Li₃(CN₂)(N₃) (#2) | HSE06 | calculated electronic band gap 5.01 eV
KCdInP₂ (#119) | HSE06 | calculated electronic band gap 0.98 eV
Sr4CuO5 (P21/m) | r2SCAN | calculated electronic band gap 1.22 eV
Cd3AsI3 (Pm) | HSE06 | calculated electronic band gap 1.85 eV
LaSeS (#14) | HSE06 | calculated electronic band gap 1.55 eV
rock-salt YTe (Fm-3m) | r2SCAN | calculated electronic band gap 0.00 eV; vs expt.: band gap = 0 eV (a metal, no gap)
MgBe2N2 (P-3m1) | DD-r2SCANH | calculated electronic band gap 6.41 eV
ReO3-type aluminium fluoride, no spin | PBE | calculated electronic band gap 7.42 eV; vs expt.: AlF3 (R-3c): band gap = 11.0 eV (approximate value)
PtThBr (#129) | r2SCAN+rVV10 | calculated electronic band gap 0.00 eV
AgBiO₂ (#15) | HSE06 | calculated electronic band gap 2.40 eV
LuYN₂ (#166) | DD-r2SCANH with spin-orbit coupling | calculated electronic band gap 0.88 eV
Lu3BO6 (P-62m) | PBE0 | calculated electronic band gap 5.68 eV
hP16-WB3 (P63/mmc) | r2SCAN | calculated electronic band gap 0.00 eV
LaVO2N (P212121) | PBEsol | calculated electronic band gap 0.00 eV
NaZnB₂O₄F (#4) | HSE06 | calculated electronic band gap 5.72 eV
CsTcBr₃ (#221) | HSE06 | calculated electronic band gap 2.60 eV